| formula | symmetry | observed | functional | remark | LO phonon frequency at Γ [cm-1] |
|---|---|---|---|---|---|
| pyrochlore Ti₂Y₂O₇ | - | - | r2SCAN+rVV10 | the highest of several | 740 |
| zinc chromium oxide ZnCr₂O₄ | Fd-3m | - | PBEsol+U, on the crystal relaxed again in that | the highest of several | 689 |
| Ba3V2O8 | R-3m | - | r2SCAN+D3 | the highest of several in any direction | 939 |
| calcite-type FeBO3 | R-3c | - | r2SCAN+D3 | D3 may have made this false; the highest of several in any direction; with HSE06's ε∞ | 1384 |
| spinel Cr₂CdO₄ | - | - | PBEsol+U, on the crystal relaxed again in that, with a U of 2.8 eV on Cr | the highest of several | 655 |
| rock-salt EuSe | Fm-3m | zone-centre LO phonon = 182 cm⁻¹ (face centered cubic) | r2SCAN+D3 | the same as its TO mode, since it is a metal in this method | 140 |
| orthorhombic perovskite GaNdO₃ | - | - | DFT (LDA) | the highest of several in any direction | 651 |
| HoPO4 | I41/amd | - | r2SCAN+D4 | the highest of several in any direction | 1194 |